DFT results

According to r2SCAN+rVV10, Cl-doped 2H-MoSe₂ (P63/mmc) with 1.56% of Se sites substituted (5.0×10²⁰ cm⁻³) (bulk layered crystal, periodic array of neutral dopants, at the undoped r2SCAN+rVV10 lattice, site symmetry 3m) (remark: not checked against measurements; another form is close in energy, and other methods may prefer it) has a mean NN distance d_NN of Cl of 2.500 Å, a Cl off-centering distance of 0.06 Å and an average first-nearest-neighbor (1NN) distance at the host site prior to substitution of 2.530 Å.